{"compound": "chromium sulfide (Cr5S8)", "space_group": "C2/m", "system": "Se atom occupying a S lattice site (site 2 of 3), 1 in 16", "method": "GGA-PBEsol", "remark": "not the ground state", "substitution energy [eV]": 0.51}
{"compound": "intermetallic Ca2PdIn", "space_group": "P4/mmm", "system": "Pb atom occupying an In lattice site, 1 in 8", "method": "mBEEF", "remark": "doubtful: it includes the strain energy of another functional's geometry", "substitution energy [eV]": -0.16}
{"compound": "intermetallic Y3Rh2NiIn3", "space_group": "P31m", "system": "Sc atom occupying an Y lattice site, 1 in 9", "method": "HSE06", "remark": "doubtful: it includes the strain energy of another functional's geometry", "substitution energy [eV]": 0.23}
{"compound": "A15 V3Ir", "system": "Pt atom occupying a vanadium lattice site, 1 in 24", "method": "TM", "remark": "doubtful: it includes the strain energy of another functional's geometry", "substitution energy [eV]": 0.35}
{"compound": "Mg2Cu3P", "space_group": "P63/mmc", "system": "C substituting for P, 1 in 6", "method": "GGA-PBEsol", "substitution energy [eV]": 3.54}
{"compound": "Ca2SnO4", "space_group": "Pbam", "system": "Sr substituting for Ca, 1 in 8", "method": "vdW-DF", "remark": "doubtful: it includes the strain energy of another functional's geometry", "substitution energy [eV]": 0.45}
{"compound": "ordered PtSSe0.5Te0.5", "space_group": "P21/m", "system": "Br atom occupying a S lattice site (site 1 of 2), 1 in 8", "method": "MACE-MPA-0+D3(BJ) (machine-learned potential)", "substitution energy [eV]": 0.32}
{"compound": "MgPd7As2Te2", "space_group": "I4/mmm", "system": "Ge substituting for As, 1 in 4", "method": "r2SCAN+SOC", "remark": "doubtful: it includes the strain energy of another functional's geometry", "substitution energy [eV]": 0.33}
{"compound": "Mg7Sn", "space_group": "I4/mmm", "system": "Bi substituting for Sn, 1 in 9", "method": "optB88-vdW", "remark": "doubtful: it includes the strain energy of another functional's geometry", "substitution energy [eV]": 0.10}
{"compound": "CoAl2", "space_group": "P4/mmm", "system": "Ge substituting for Al, 1 in 16", "method": "BEEF-vdW", "remark": "doubtful: it includes the strain energy of another functional's geometry", "substitution energy [eV]": 0.61}
{"compound": "zirconium iron silicide (Zr3FeSi3)", "space_group": "C2/m", "system": "Ge atom occupying a Si lattice site (next to 3 Fe), 1 in 18", "method": "LDA", "remark": "doubtful: it includes the strain energy of another functional's geometry", "substitution energy [eV]": 0.59}
{"compound": "germanium ditelluride (GeTe2)", "space_group": "I-4", "system": "Al atom occupying a Ge lattice site, 1 in 10", "method": "LDA", "remark": "doubtful: it includes the strain energy of another functional's geometry", "substitution energy [eV]": -1.17}
{"compound": "AgSn2As3", "space_group": "Cc", "system": "C substituting for As (site 1 of 3), 1 in 18", "method": "GGA-PBEsol", "substitution energy [eV]": 2.54}
{"compound": "HfPd6Ag", "space_group": "P4/mmm", "system": "Mg substituting for Ag, 1 in 4", "method": "HSE06", "remark": "doubtful: it includes the strain energy of another functional's geometry", "substitution energy [eV]": -2.07}
{"compound": "RbZn2BO3Br2", "space_group": "R32", "system": "S atom occupying a Br lattice site, 1 in 8", "method": "r²SCAN", "substitution energy [eV]": 2.87}
{"compound": "ditungsten carbide (W2C)", "space_group": "Pbcn", "system": "Si atom occupying a C lattice site, 1 in 8", "method": "GGA-PBEsol", "substitution energy [eV]": 3.66}